Computed values

H/Si₀.₅Ge₀.₅(100)-(2×1) at a coverage of one H on each dimer atom, etch step (*Ge)2(*SiH)Ge• + HCl(g) → (*Ge)2(*SiH)GeCl + H(g) (the dangling bond taking Cl from HCl), 1.22 nm² cell
functional: r2SCAN+rVV10
remark: not checked against measurements; one random arrangement of the alloy
adsorption energy E_ads before reaction (negative = exothermic): -0.23 eV
overall reaction energy (isolated reactants to isolated products): 0.78 eV
reaction energy before product desorption (relative to isolated reactants): 0.75 eV
E_des of the gaseous product: 0.03 eV

hydroxylated α-cristobalite SiO₂(101) (single silanols, 4.9 OH/nm²), band of the bend of OH bonded to Si (mixed with the Si-O stretch of OH bonded to Si; motion of the slab's own bonds; the 3rd highest in wavenumber of 3 such; 2 modes per cell) at the reacting site before the step Hf-O-H* + HfCl4 → Hf-O-HfCl3* + HCl (earlier: HfCl4 binds at O-H and loses Cl as HCl, then H2O replaces the grafted group's Cl with OH, releasing HCl (three times)), 1.6 nm² cell
functional: r2SCAN+rVV10
remark: not checked against measurements
IR intensity per cell with the field normal to the surface: 54 km/mol

RhSi (Pnma), Nb on Si's site, rich limits set by the pure elements or spontaneous vacancies, ignoring other compounds
functional: PBEsol on r2SCAN geometries
remark: not checked against measurements
solution energy of Nb under Rh-rich conditions, relative to bulk Nb: 0.90 eV
solution energy of Nb under Si-rich conditions, relative to bulk Nb: 2.67 eV

RuO₂ (P4₂/mnm, #136), Pᵢ migration
functional: RPBE on rescaled r2SCAN geometries
remark: not checked against measurements; run without spin, though r2SCAN would give the crystal moments; a lower path may have been missed
Em (3D diffusion, without ZPE): 1.77 eV
3D diffusion barrier with r2SCAN zero-point correction: 1.74 eV

amorphous InZnO_x (In/Zn = 1/3), 12 O atoms (those within 4 Å of the defect) at an O vacancy (charge +2; the missing O was bonded to 1 In and 3 Zn; nearest metals Zn at 2.2 Å, Zn at 2.4 Å, Zn at 2.4 Å, In at 2.6 Å and Zn at 3.1 Å)
functional: r²SCAN
remark: not checked against measurements; a learned potential made the glass; without the cell's charged background, about 0.2 eV higher per unit of positive charge
site-averaged initial-state O 1s CLBE shift relative to the same sites without the defect: 0.15 eV

SiC (F-43m, #216), substitutional Sn on the Si site at the Si core of a Lomer dislocation, Burgers vector 1/2⟨110⟩, line along ⟨110⟩, glide plane (001), core structure: 5/7 ring, one defect per 12.3 Å of line
functional: HSE06 on r2SCAN geometries
remark: the same calculation in r2SCAN missed its lab check in Si; the crystal between the cell's cores is strongly sheared
binding energy to the dislocation (positive = attractive) at a Fermi level 0.34 eV above the VBM: 1.43 eV
binding energy to the dislocation (positive = attractive) at a Fermi level 2.18 eV above the VBM: 1.43 eV

N₂* → 2 N* on Al/Ru-terminated RuAl(110)
functional: rev-vdW-DF2
remark: this method missed its lab check
energy barrier for the surface reaction from the adsorbed initial state: 1.87 eV
TS energy vs. gas-phase reactant: 0.94 eV

amorphous In-Ga-Zn-O (In:Ga:Zn = 3:2:1), O atom (bonded to 3 In and 1 Ga; 2.91 Å from the defect) at an O vacancy (charge 0; the missing O was bonded to 2 In and 1 Ga; nearest metals In at 1.7 Å, In at 1.9 Å, Ga at 2.6 Å, Ga at 3.1 Å and Ga at 3.4 Å)
functional: HSE06 on r2SCAN geometries
remark: such values missed their lab check; a learned potential made the glass
¹⁷O quadrupolar coupling constant C_Q: -1.31 MHz

interstitial H near the interface of ZrO₂/SiO₂ on Si(001), 0.7 Å into the amorphous SiO2 from interface 2, the first interface of SiO2 with ZrO2, bonded to 1 O at charge +1, bonded to 1 Zr at charge -1
functional: HSE
remark: one site in one model; one charge is only metastable; the H stays a proton, with its electrons on the stack's own atoms; this method missed its lab check; includes rebonding
mass-weighted distortion ΔQ (+1/0): 9.9 amu^½ Å

Nb₃Al (Pm-3n, #223), freestanding (111) thin film (t = 1.09 nm), 15 atomic layers, both faces Al-terminated
functional: r²SCAN
Fermi-level DOS per atom: 0.803 states/(eV atom)

o-HfO₂ (Pca2₁, #29), defect pair of a scandium dopant on a hafnium site and a missing oxygen atom, charge +2, spin 1/2, on the O site with 3 Hf at a mean 2.10 Å, about C1 symmetry, nucleus: O with 4 Hf at 2.14 to 2.21 Å, 2.69 Å from the atom with the most spin
functional: PBEsol on HSE06 geometries
remark: the electron may be partly the host's own
isotropic ¹⁷O hyperfine constant A_iso: 0.20 MHz
anisotropic ¹⁷O hyperfine coupling constant b (A∥ = a + 2b): -3.25 MHz
¹⁷O quadrupole coupling constant: -1.68 MHz
local spin population from Voronoi analysis: 0.018 electrons

B4 CaO with 4 Be_Ca per 16 f.u., one quasi-random cell, stress-free
functional: r2SCAN+rVV10
remark: not checked against measurements; the wurtzite cell is probably only metastable; the wurtzite cell's phonons weren't tested
energy relative to the rock-salt phase: 101.9 meV per formula unit